Calculated properties

LDA on r2SCAN+rVV10 geometries predicts that an unsupported (-111) nanosheet comprising 6 cationic layers of m-Hf0.5Zr0.5O2 (P21/c) (Hf and Zr in alternate planes, bare, doped with 2 Dy for Hf and 1 O vacancy per 44 Å² cell, dopants in the second cation layer) (remark: the same calculation in r2SCAN+rVV10 missed its lab check; includes a move of the O vacancy to the surface) has an E(Dy at site) − E(Dy at mid-film), negative if favorable of -0.628 eV per Dy.

optB88-vdW//rev-vdW-DF2 predicts that the reaction AlH3(N(CH3)3)* → AlH2(N(CH3)3)* + H* on Al-terminated θ-CuAl2(001) precovered with 2.2 Me-amd per nm² (1.83 nm² cell, Me-amd: N,N'-dimethylacetamidinate) (remark: the same calculation in rev-vdW-DF2 missed its lab check on clean surfaces' barriers; the layer has a lower arrangement that the search missed; the layer rearranges into a higher form than its reference, and a lower one may exist) has an activation energy (E_a) relative to the adsorbed reactant state of 1.00 eV and a transition-state energy relative to the gas-phase reactant of -0.25 eV.

r2SCAN ΔSCF on r2SCAN+rVV10 geometries predicts that an N atom (in C12H29N3Ta; bonded to 2 C and Ta) of the adsorbed product of the step O-H* + Ta(NtBu)(NEt2)3 → O-Ta(NtBu)(NEt2)2* + HNEt2 on hydroxyl-covered monoclinic HfO2(001) with a bridging OH density of 7.6 × 10¹⁴ cm⁻² (coverage 0.95 per nm²) (remark: not checked against measurements; the product may have lower forms) has a ΔE_B(N 1s) w.r.t. N bonded to 2 C and Ta in gas-phase Ta(NtBu)(NEt2)3 of -0.27 eV, an initial-state part of the N 1s shift (relative to N bonded to 2 C and Ta in gaseous Ta(NtBu)(NEt2)3) of 0.67 eV and a final-state (screening) part of the N 1s shift (relative to N bonded to 2 C and Ta in gaseous Ta(NtBu)(NEt2)3) of -0.94 eV.

LAK on r2SCAN geometries gives an O atom (bonded to 1 Ga and 2 Zn; 2.95 Å from the defect) at an O vacancy with one H 3.1 Å away (charge -1; as H on metal; the missing O was bonded to 2 Ga and 1 Zn; the metals nearest to the vacant site are In at 1.8 Å, Zn at 2.1 Å, Ga at 2.7 Å, In at 3.0 Å and Ga at 3.1 Å) in amorphous mixed oxide of indium, gallium and zinc in the atomic proportions 1:1:2 (remark: such values missed their lab check; a learned potential made the glass; it may ionize in a larger cell; metals trap two of the electrons, and in HSE06 such forms are almost never as stable as charge +1) a C_Q(¹⁷O) of 5.49 MHz.

HSE gives Pd on In's site in bixbyite In2O3 [Ia-3] (charge 0, spin 1/2, on the In site with 6 O at a mean 2.18 Å, about Ci symmetry, nucleus: In with 6 O at 2.14 to 2.24 Å, 3.35 Å from the atom with the most spin, mean of 2 alike, the higher in axial coupling's size of 2 such) a Voronoi spin population of the atom of 0.000 electrons and a spin-up minus spin-down s occupation in the atom's PAW sphere of -0.001 electrons.

GGA-PBEsol predicts that Sb substituting for Si at the coincidence interface of tetragonal MoSi2(110) with O-terminated α-quartz SiO2(0001) (one solute atom per 1.59 nm², matched at 9:7 surface cells, rotated by 19°, SiO2 strained by 4.4% and 4%) (remark: not checked against measurements; an idealized interface, with no sites tried inside the SiO2; the partner has distorted) has a min E_seg vs. substitutional solute in bulk MoSi2 (E_seg < 0: segregation favored) of -1.73 eV.

r2SCAN+rVV10//rev-vdW-DF2 gives H loss from Si3H8* to give SiH3SiH2SiH2* and H* on the Si-terminated (111) facet of NiSi2 already carrying 15.6 Ni adatoms per nm² (1.15 nm² cell) (remark: the same calculation in rev-vdW-DF2 missed its lab check on clean surfaces' barriers; an adsorbate has partly split; an adsorbed state may be short-lived) a reverse barrier referenced to the products adsorbed separately of 0.95 eV.

HSE predicts that F on O's site in hexagonal La2O3 [P-3m1] (on the O site with 6 La neighbours at a mean 2.73 Å, net spin 1 μB at charge 0 and 0 μB at charge -1, in a metastable form at charge -1) (remark: such barriers missed their lab check, and real ones can be far lower) has a height of the crossing point above the initial-state minimum in the configuration coordinate diagram, electron capture at q = 0 of 0.07 eV.

LAK on r2SCAN geometries predicts that an O atom (bonded to 4 In; 3.79 Å from the defect) at an O vacancy (charge +2; the missing O was bonded to 3 In; nearest metals In at 2.4 Å, In at 2.6 Å, In at 2.8 Å, In at 2.8 Å and Ga at 2.9 Å) in amorphous In-Ga-O with In:Ga = 3:1 (remark: such values missed their lab check; a learned potential made the glass) has a C_Q(¹⁷O) of 2.82 MHz.

rev-vdW-DF2 predicts that the reaction SiH2I2* → SiH2I* + I* on Co/Si-terminated CoSi(100) precovered with 3.4 CO per nm² (1.17 nm² cell) has a silicon-iodine distance in the activated complex (bond being broken) of 3.24 Å, a magnitude of the TS imaginary frequency with the slab atoms held fixed of 29 1/cm, a Q_ads^TS (Bader, net) of -0.19 e and a zero-point energy correction to the forward activation energy of 0.00 eV.

ωB97M-V/C-PCM//B3LYP-D4 with no outer waters and a literature proton hydration energy predicts that the aqueous protolytic equilibrium [Ce(C2O4)(H2O)6]²⁺ ⇄ [Ce(C2O4)(OH)(H2O)5]⁺ + H⁺ (ligand, in any protonation state: oxalate) (remark: the same calculation in ωB97M-V/SMD missed its lab check) has an acidity constant pK_a at 25 °C of -10.4.

rev-vdW-DF2 gives Al on Sn's site in free-standing monolayer SnS (puckered) (remark: not checked against measurements) a neutral formation energy relative to fcc aluminum and α-Sn of -0.21 eV.

BEEF-vdW on rev-vdW-DF2 geometries gives an ordered monolayer of the thiol C11H24S (R-SH → RS* + ½ H2, R = undecyl) on pristine (111) facet of Ni (4.81 molecules per nm², 1 per cell) (remark: this kind of calculation missed its lab check; such changes were mostly too negative) a change in work function after coating (Δφ) of -1.61 eV.

PBEsol on HSE06 geometries gives a complex of substitutional Mg on the Ti site and substitutional F on the O site (Mg_Ti–F_O) in rutile (TiO2) (charge 0, spin 1/2, about C1 symmetry, nucleus: Mg with 1 F at 2.01 Å and 5 O at 2.02 to 2.06 Å, part of the defect, 2.06 Å from the atom with the most spin) (remark: this charge is never the stable one) a ²⁵Mg nuclear quadrupole coupling constant of 4.36 MHz and a Voronoi spin population of the atom of -0.002 electrons.

r²SCAN gives C migration by the interstitial mechanism in Ta5N6 [P63/mcm] (at rest C takes a site of N and pushes that atom out, at the highest saddle for diffusion within the (001) plane, C next to 2 N and 3 Ta) (remark: the real crystal is probably full of vacancies, unlike this ideal one) a lower C vibrational frequency ħω normal to the jump path in a rigid host lattice of 56 meV and a vibrational quantum of C for the higher of two modes orthogonal to the reaction coordinate (rigid host) of 139 meV.

RPBE//rev-vdW-DF2 gives Al(CH3)2_ad on the Al3Sc(111) facet terminated by both Al and Sc and already bearing Cl adatoms at an areal density of 8.6 nm⁻² (1.16 nm² cell) (remark: the same calculation in rev-vdW-DF2 missed its lab check on clean surfaces; the layer rearranges into a higher form than its reference, and a lower one may exist) a formation energy E_f with respect to solid aluminum and gaseous CH4 and H2 of 0.98 eV.